According to r2SCAN+rVV10, the etch step (*O)SiF3 + CF3(g) → *O• + SiF3(CF3)(g) (CF3• breaking the last Si-O back bond, from the Si side; once the site has reacted with 1 HF) on amorphous SiO2 surface with an F coverage of 4.1 nm⁻² (four-coordinate silicon site, initial bond distances 1.56, 1.56 and 1.57 Å to fluorine and 1.60 Å to oxygen, 1.45 nm² cell) (remark: one patch of a glass that a learned potential made; one site of one small amorphous model; the surface is metastable, as it has a lower form) has a silicon-carbon distance in the transition-state geometry, for the bond that forms of 1.97 Å, an interatomic Si-O distance in the activated complex (bond cleaved by the reaction) of 2.26 Å and a lower-bound estimate of the imaginary harmonic frequency at the transition state of 186 1/cm.